Calculated properties

AlTaY (P4/nmm); optB88-vdW; volume per atom 22 Å3/atom
K4SSe (R-3m); DFT (r2SCAN); formation energy from the elements -1.3 eV/atom